DFT results

Mg2Pd5Al in Pbam was studied in EAM (force field) (remark: doubtful: it relaxed to a cell whose proportions differ from the given one's by over 8%), where its lowest q = 0 optical phonon frequency ν_opt (minus sign if imaginary) equals 39.66 cm-1.
HfRu2Si2 in I4/mmm was studied in PET-OMAD-S (machine-learned potential), where its lowest q = 0 optical phonon frequency ν_opt (minus sign if imaginary) equals 87.45 cm-1.